DFT results

* SiO2-STF at T = 320 K and P = 2 bar, 5% Cl2, bal. N2, swing to P_low = 0.02 bar: VASP (rev-vdW-DF2) gravimetric working capacity 0.570 mmol/g